Simulation summary

- ordered Si0.5Ge0.5(11-20) surface (No. 160), slab thickness 6.0 Å, H-passivated: DFT (PBE) surface energy relative to the bulk and H2 molecules 0.230 J/m²